Calculated properties

Within DFT-PBEsol, a neutral molybdenum-site vacancy (site 1 of 2) in TaMo₂VS₈ in Pmm2 (24 atoms per supercell) is found to have an average DOS within approximately ±0.4 eV of the Fermi level of 0.526 states/eV per atom, a cell spin magnetic moment of 0.000 μB and a maximum site-projected spin moment of 0.000 μB.
Pd₄Sr₂P₃ in I-4m2 was studied in r2SCAN+D3(BJ)-ATM, where its average DOS within approximately ±0.4 eV of the Fermi level equals 0.408 states/eV per atom.
InPd₉Mg₂ in P4/mmm was studied in DFT-PBEsol, where its average DOS within approximately ±0.4 eV of the Fermi level equals 0.837 states/eV per atom.
Within r2SCAN+SOC, a neutral C vacancy (site 4 of 5) in HfNb3WC5 in R3m (40-atom cell) is found to have an average DOS within approximately ±0.4 eV of the Fermi level of 0.313 states/eV per atom.
A neutral titanium-on-nickel antisite defect in ordered Hf₀.₅Ti₀.₅Ni₂ in F-43m (24 atoms per supercell) was studied in DFT (LDA), where its average DOS within approximately ±0.4 eV of the Fermi level equals 1.047 states/eV per atom.
Zirconium substituting for yttrium in YLa₃Sb₄ in Cmmm (1 in every 4 substituted) was studied in HISS, where its average DOS within approximately ±0.4 eV of the Fermi level equals 0.131 states/eV per atom.
Within DFT-HSE06, gold substituting for zinc (site 1 of 3) in Zn₁₁Yb in I4₁/amd (1 in every 22 substituted) (remark: doubtful) is found to have an average DOS within approximately ±0.4 eV of the Fermi level of 0.172 states/eV per atom.
Sc4Ir7Ge6 in Im-3m was studied in r2SCAN-L, where its average DOS within approximately ±0.4 eV of the Fermi level equals 0.394 states/eV per atom.
Within r2SCAN+SOC, arsenic substituting for antimony in Ga₃Au₄Ba₂Sb in P-4m2 (1 in every 4 substituted) is found to have an average DOS within approximately ±0.4 eV of the Fermi level of 0.460 states/eV per atom.
YRuSi in P4/nmm was studied in DFT-r2SCAN, where its average DOS within approximately ±0.4 eV of the Fermi level equals 0.589 states/eV per atom.
Neutral interstitial aluminum in Al₁₂Mo in Im-3 (52 atoms per supercell) was studied in AM05 (remark: doubtful), where its average DOS within approximately ±0.4 eV of the Fermi level equals 0.324 states/eV per atom.
Tin substituting for nickel in NiPt₂Fe in P4/mmm (1 in every 8 substituted) was studied in DFT-r2SCAN, where its average DOS within approximately ±0.4 eV of the Fermi level equals 0.705 states/eV per atom, its DOS spin polarization near EF equals -62.83 % and its maximum site-projected spin moment equals 3.450 μB.